Simulation summary

Task: estimate the DFT (r2SCAN) result for the (110) face of YZr2N3 [I4/mmm] (outermost layer YZr2N3, subsurface YZr2N3).
Answer: outer atoms move out from slab middle (Zr) -0.20 Å and outer atoms move out from slab middle (Y) 0.09 Å

Task: estimate the r²SCAN+U+rVV10 result for the (100) face of Bi2CoO3(SO4) [Pbcm] (outermost layer half a layer of O, subsurface S, half a layer of O and 2 O).
Answer: outer atoms move out from slab middle (O) -0.05 Å

Task: estimate the DFT (r2SCAN) result for the (10-10) face of Rh5B4 [P63/mmc] (outermost layer half a layer of Rh, subsurface Rh3B4).
Answer: outer atoms move out from slab middle (Rh) -0.08 Å

Task: estimate the r²SCAN+rVV10 result for the (041) surface of TiTe5 [Cmcm] (ending in Te over Te, half a plane of Ti, Te, 2 Te, Te and 2 Te).
Answer: outer atoms move out from slab middle (Te) 0.04 Å